compound; system; method; remark; relative energy with respect to the ferroelectric Pca2_1 phase [meV per formula unit]
P42/nmc HfO2 with 12.5% of the cations replaced by La, compensating V_O on 3.12% of O sites, and a clustered arrangement of the dopants on neighbouring sites; no applied stress or strain, modeled with a Hf28La4O62 cell; DFT (LDA); "the same calculation in r2SCAN+rVV10 missed its lab check; the polar phase is strongly distorted; the tetragonal cell is distorted, and is tetragonal only on average"; -22.8